crystal  case  functional  remark  lowest deposition temperature within the ALD window, scanned from 50 to 400 °C [°C]
thermal ALD of Ru on Ru(0001) from Ru(chd)(CO)3, then O3, then H2  doses: 10 Pa for 2 s then 100 Pa for 10 s then 100 Pa for 10 s, with 5 s purges, chd: 1,3-cyclohexadiene  a mean-field microkinetic model on optB88-vdW//rev-vdW-DF2 (worse than guessing on published processes)  this model missed its lab check; the model has no sink for the precursor's carbon, so any that stays limits growth  75